thortveitite-type indium disilicate, uniaxially strained by -1.6% along [010]
functional: r²SCAN
distance from In to its farthest first-shell neighbor: 2.254 angstrom
average transverse strain: 0.503 %

beryllium selenide (BeSe) in P42/mnm
functional: HSE06
atomic volume: 17.8 A^3/atom

W2AuPd3 in Pmm2, +0.8% uniaxial strain along [001]
functional: r²SCAN
distance from Pd to its farthest first-shell neighbor: 2.888 angstrom
average transverse strain: -0.226 %

SrMgCu2 in R3m
functional: SevenNet-l3i5 (machine-learned potential)
frequency of the lowest Γ-point optical mode (negative values denote imaginary frequencies): 67.48 cm-1

zirconium dialuminide (ZrAl2) in P6/mmm, uniaxially strained by -3% along [1-100]
functional: vdW-DF3-opt2
atomic volume: 17.6 A^3/atom

KLiZrF6 in P312
functional: r²SCAN
atomic volume: 15.9 A^3/atom

BaZn2SiSn in I4mm
functional: SevenNet-0 (machine-learned potential)
remark: without LO-TO splitting
highest-frequency Γ mode without LO–TO splitting: 209 cm-1

AgInCl4 in I-4
functional: LDA
polycrystalline shear modulus in the Voigt-Reuss-Hill approximation: 3.73 GPa
modulus of elasticity (Hill average): 10.47 GPa
C11: 22.23 GPa
C12: 17.30 GPa
C13: 16.09 GPa

Bi2GeO5 in Cmc21, +2% biaxial strain in the (001) plane
functional: PBEsol
frequency of the lowest Γ-point optical mode (negative values denote imaginary frequencies): 47.82 cm-1
one-third of the trace of the high-frequency dielectric tensor: 5.378
orientationally averaged refractive index in the long-wavelength limit: 2.319

Ti6Al2As in P-62m
functional: PET-OMAD-S (machine-learned potential)
frequency of the lowest Γ-point optical mode (negative values denote imaginary frequencies): 119.7 cm-1

CaSnTe2 in P4/mmm
functional: PET-MAD-S 1.6 (machine-learned potential)
C44: 15.44 GPa
ν_H: 0.253
polycrystalline longitudinal sound velocity: 3.740 km/s
isotropic aggregate V_S: 2.151 km/s
Debye temperature Θ_D from the average sound velocity: 223.2 K

Sn2GeSi9 in P3m1, uniaxially strained by +1.2% along [0001]
functional: r²SCAN
density of electronic states g(E) within roughly 0.4 eV on either side of the Fermi level: 0.107 states/eV per atom
total energy per atom referenced to zero strain: 1.856 meV per atom
applied uniaxial stress (σ > 0 for tension): 2.140 GPa

In5P2AsBi2 in R3m
functional: MACE-MPA-0 (machine-learned potential)
remark: without LO-TO splitting
highest-frequency Γ mode without LO–TO splitting: 304 cm-1

ScPd5P in P4/mmm
functional: r²SCAN
density of electronic states g(E) within roughly 0.2 eV on either side of the Fermi level: 0.251 states/eV per atom

Ag2CuSbTe4 in I-42m
functional: r²SCAN
ΔE_f: -0.05 eV atom⁻¹

LaAlWO6 in P312
functional: r²SCAN
ΔE_f: -3.07 eV atom⁻¹

BaAgI2Br in C2
functional: r²SCAN
frequency of the highest optical mode at Γ in the computed cell: 138.1 cm-1
alloy formation enthalpy from the C2/m parent compounds BaAgI3 and BaAgBr3: 12.85 meV per atom

SrPdBr6 in R-3
functional: PBEsol
remark: without LO-TO splitting
highest-frequency Γ mode without LO–TO splitting: 248 cm-1

MgTi3N in Pm-3m
functional: r²SCAN
ν_H: 0.265
polycrystalline longitudinal sound velocity: 7.929 km/s
isotropic aggregate V_S: 4.483 km/s
Debye temperature Θ_D from the average sound velocity: 606.9 K

2H-tungsten diselenide in P63/mmc, shear strain of +6.75% between the [1-100] and [11-20] directions
functional: HSE06+D3
average distance from each atom to its closest neighbor: 2.489 angstrom
shortest W–X distance (X in the first shell): 2.489 angstrom
distance from W to its farthest first-shell neighbor: 2.541 angstrom

TaRh2B4 in Immm
functional: LAK
density of electronic states g(E) within roughly 0.2 eV on either side of the Fermi level: 0.203 states/eV per atom

LiScSe2 in R-3m
functional: LDA
electron band mass: 0.54 m₀

La2CrMoO8 in C2, uniaxially strained by +1% along [001]
functional: SevenNet-0 (machine-learned potential)
total energy per atom referenced to zero strain: 0.278 meV per atom
applied uniaxial stress (σ > 0 for tension): 0.594 GPa

CaLaN4 in C2
functional: r2SCAN+SOC
density of electronic states g(E) within roughly 0.2 eV on either side of the Fermi level: 0.479 states/eV per atom

Sr2AgGa in P4/mmm
functional: MS2
atomic volume: 29.4 A^3/atom

BaAl2Se4 in I422
functional: PBEsol
incompressibility: 32 GPa

FeGaGe in F-43m
functional: HSE06
calculated band gap: 0.00 eV

Hf2PtS2Se4 in P3m1
functional: rVV10
incompressibility: 40 GPa

ordered Sr1.5Ca1.5Ga2As4 in C2
functional: r²SCAN
reciprocal of the direction-averaged inverse hole effective mass: 0.262 m₀
frequency of the highest optical mode at Γ in the computed cell: 251.8 cm-1
alloy formation enthalpy from the C2/c parent compounds Ca3Ga2As4 and Sr3Ga2As4: 6.912 meV per atom

MgNi in P4/mmm
functional: PET-OMAD-S (machine-learned potential)
atomic volume: 13.7 A^3/atom

ordered CdTe0.75Se0.25 in Amm2
functional: BEEF-vdW
atomic volume: 37.4 A^3/atom

Hf3C2N in I4/mmm
functional: PBEsol
remark: doubtful: two programs disagree under PBEsol
C11: 520.5 GPa
C33: 569.7 GPa